Calculated properties

r2SCAN+SOC predicts that Au3NbTe4 (P-43m) (remark: The undoped crystal's own electrons and holes change the coefficient by 10 μV/K or more up to 10¹⁸ per cm³ at 900 K, and the second set's often at heavier doping and lower temperature too. Those values hang on the gap, and on giving electrons and holes the same relaxation time. r2SCAN usually makes a gap too narrow. HSE06 gives these bands a gap of 1.46 eV) has a Seebeck coefficient at zero doping and T = 600 K of 582 uV/K and a Seebeck coefficient at zero doping and T = 900 K of 425 uV/K.
r2SCAN+U+SOC predicts that monoclinic Ca2Ni3O8 (C2/m, #12) (remark: The undoped crystal's own electrons and holes change the coefficient by 10 μV/K or more up to 10¹⁹ per cm³ at 900 K, and the second set's often at heavier doping and lower temperature too. Those values hang on the gap, and on giving electrons and holes the same relaxation time. HSE06 gives these bands a gap of 2.47 eV) has a Seebeck coefficient at zero doping and T = 600 K of -253 uV/K and a Seebeck coefficient at zero doping and T = 900 K of -218 uV/K.
r2SCAN+SOC gives rhombohedral AIS (R-3m, #166) (remark: The undoped crystal's own electrons and holes change the coefficient by 10 μV/K or more up to 10¹⁹ per cm³ at 600 K and up to 10²⁰ at 900 K, and the second set's often at heavier doping and lower temperature too. Those values, of which some even have their sign reversed, hang on the gap, and on giving electrons and holes the same relaxation time. r2SCAN usually makes a gap too narrow. HSE06 gives these bands a gap of 0.90 eV) an undoped thermopower at 300 K with ∇T along a of -171 uV/K, an undoped thermopower at 600 K with ∇T along a of -89 uV/K, an undoped thermopower at 900 K with ∇T along a of -57 uV/K, an undoped c-axis Seebeck coefficient at 300 K of 195 uV/K, an undoped c-axis Seebeck coefficient at 600 K of 115 uV/K and an undoped c-axis Seebeck coefficient at 900 K of 86 uV/K.
HSE06+SOC gives chalcopyrite InGaSb2 a Seebeck coefficient at zero doping and T = 300 K of -522 uV/K, a Seebeck coefficient at zero doping and T = 600 K of -256 uV/K and a Seebeck coefficient at zero doping and T = 900 K of -194 uV/K.
HSE06+SOC predicts that LaRhC2 (P41) has a Seebeck coefficient at zero doping and T = 300 K of 68 uV/K, a Seebeck coefficient at zero doping and T = 600 K of 58 uV/K and a Seebeck coefficient at zero doping and T = 900 K of 43 uV/K.
HSE06+SOC gives tetragonal CdZnGe2As4 (I-4, #82) a Seebeck coefficient at zero doping and T = 600 K of -429 uV/K and a Seebeck coefficient at zero doping and T = 900 K of -278 uV/K.
HSE06+SOC predicts that tetragonal CuBe2GaTe4 (I-42m, #121) has an undoped thermopower at 900 K with ∇T along a of 29 uV/K and an undoped c-axis Seebeck coefficient at 900 K of -108 uV/K.
r2SCAN+SOC predicts that orthorhombic SrLaAgSe2S (Cmcm, #63) has a Seebeck coefficient at zero doping and T = 900 K of -324 uV/K.